First-principles data

Formula  System  Theory  Remark  ΔE per surface charge pair added by H<sub>2</sub>O uptake, vs. the bare slab (negative if favorable) [eV]
slab model of the orthorhombic Pca21 Hf<sub>0.5</sub>Zr<sub>0.5</sub>O<sub>2</sub> (011) surface (free-standing, 6 cation layers)  polar axis along c, alternating Hf and Zr planes, 1 OH⁻ adsorbed on the positive surface and 1 H⁺ on the negative surface per 37 Å² cell  one-shot HSE06 on r²SCAN+rVV10 orbitals and geometries  not checked against measurements; the bare film is only metastable  -2.949